{"compound": "CoITe", "system": "neutral tellurium on the iodine site (TeI) in a sheet, supercell of 36 atoms", "method": "HSE03", "remark": "doubtful: this k-mesh is coarse for a metal", "work function φ [eV]": 5.7}
{"compound": "Al3Ge2Hf3Pt(10-10) surface", "space_group": "P-62m, no. 189", "system": "t_film = 17.6 Å", "method": "r2SCAN+SOC", "work function φ [eV]": 3.7}
{"compound": "Sc3O", "space_group": "P6322", "system": "(11-20) surface, 11.1 Å film", "method": "r2SCAN", "work function φ [eV]": 3.0}
{"compound": "BaCaCu2Si2(11-20) surface", "space_group": "P-3m1, no. 164", "system": "t_film = 6.1 Å", "method": "r2SCAN", "work function φ [eV]": 3.0}
{"compound": "Se4SnZr", "space_group": "Pmn21, no. 31", "system": "2D slab, 1L", "method": "rVV10", "work function φ [eV]": 6.0}
{"compound": "NiPd2(001) surface", "space_group": "Immm, no. 71", "system": "t_film = 12.2 Å", "method": "r2SCAN", "work function φ [eV]": 4.5}
{"compound": "Hf2Ta3(001) surface", "space_group": "C2/m, no. 12", "system": "t_film = 14.5 Å", "method": "HSE06", "work function φ [eV]": 3.3}
{"compound": "ZrTiAg", "system": "(101) film, about 10 Å thick, with Li for the outermost Ag", "method": "optB88-vdW", "work function φ [eV]": 2.8}
{"compound": "AgCo4Se8(001) surface", "space_group": "F-43m, no. 216", "system": "t_film = 5.0 Å", "method": "r2SCAN+rVV10", "work function φ [eV]": 5.2}
{"compound": "GdRu4Sn6(001) surface", "space_group": "I-42m, no. 121", "system": "t_film = 9.8 Å", "method": "PBEsol", "work function φ [eV]": 4.7}
{"compound": "As2Te3", "system": "substitutional chlorine on the tellurium site (ClTe) (3-fold site) in a sheet, 4.76% Cl doping", "method": "optPBE-vdW", "remark": "doubtful", "work function φ [eV]": 4.5}
{"compound": "AuCaGaIn(110) surface", "space_group": "Cmc21, no. 36", "system": "t_film = 4.2 Å", "method": "MS1", "work function φ [eV]": 3.0}
{"compound": "CuGaNiRh(110) surface", "space_group": "F-43m, no. 216", "system": "t_film = 10.2 Å", "method": "HISS", "work function φ [eV]": 4.9}
{"compound": "Sr3In4Ga2", "space_group": "C2/m", "system": "(010) surface, 7.3 Å film", "method": "r2SCAN", "work function φ [eV]": 3.5}
{"compound": "HfW2TiO8", "space_group": "Immm", "system": "(001) surface, 10.3 Å film", "method": "BEEF-vdW", "work function φ [eV]": 5.1}
{"compound": "Au8Sb", "system": "(110) slab, film thickness ~13 Å", "method": "PBEsol", "work function φ [eV]": 5.1}
{"compound": "Al2CTi6(111) surface", "space_group": "Fm-3m, no. 225", "system": "t_film = 18.9 Å", "method": "LDA", "remark": "doubtful", "work function φ [eV]": 4.5}
{"compound": "C2NiPu(010) surface", "space_group": "Amm2, no. 38", "system": "t_film = 9.0 Å", "method": "rVV10", "work function φ [eV]": 4.0}
{"compound": "AgRuScY(110) surface", "space_group": "P4mm, no. 99", "system": "t_film = 9.3 Å", "method": "HSE12s+SOC", "work function φ [eV]": 3.6}
{"compound": "As3BiPd4(010) surface", "space_group": "Imm2, no. 44", "system": "t_film = 12.0 Å", "method": "HSE06", "work function φ [eV]": 5.1}
{"compound": "GePt5(110) surface", "space_group": "C2/m, no. 12", "system": "t_film = 4.5 Å", "method": "HSE06", "work function φ [eV]": 5.5}
{"compound": "YAg8", "space_group": "I4/mmm", "system": "(101) surface, 7.6 Å film", "method": "PBEsol", "work function φ [eV]": 4.1}
{"compound": "Au3Ag2Zn2", "space_group": "C2/m", "system": "(001) surface, 12.6 Å film", "method": "r2SCAN", "work function φ [eV]": 4.8}
{"compound": "GeMoSi3W(010) surface", "space_group": "Cmcm, no. 63", "system": "t_film = 4.0 Å", "method": "r2SCAN", "work function φ [eV]": 4.7}
{"compound": "Nb3N", "space_group": "Pnma", "system": "(100) surface, 5.5 Å film", "method": "HSE06", "work function φ [eV]": 3.6}
{"compound": "O6Ti2W", "system": "(10-10) slab, ~13 Å thick, indexed on the ordered crystal's axes", "method": "PBEsol", "work function φ [eV]": 3.4}
{"compound": "AlCoCuTa(110) surface", "space_group": "F-43m, no. 216", "system": "t_film = 8.4 Å", "method": "HISS+SOC", "work function φ [eV]": 4.7}
{"compound": "Fe3GeTe2", "space_group": "P63/mmc, no. 194", "system": "2D slab, 2-layer-thick film", "method": "TM", "work function φ [eV]": 4.3}
{"compound": "InLa4Te3(100) surface", "space_group": "I4/mmm, no. 139", "system": "t_film = 12.8 Å", "method": "HSE06", "work function φ [eV]": 3.1}
{"compound": "hexagonal N3W2", "system": "2D slab, 1L", "method": "r2SCAN+rVV10", "work function φ [eV]": 7.2}
{"compound": "GeTe", "space_group": "R-3m, no. 166", "system": "2D slab, 3-layer-thick film", "observed": "GeTe (R3m): work function = 4.8 eV (2e+20 carriers per cm³, p-type, from Al-Al2O3-GeTe junction, tunnelling)", "method": "LDA", "remark": "doubtful", "work function φ [eV]": 4.4}
{"compound": "Ti2Pt3Zn2", "space_group": "R-3m", "system": "(0001) surface, 6.6 Å film", "method": "PBEsol", "work function φ [eV]": 4.5}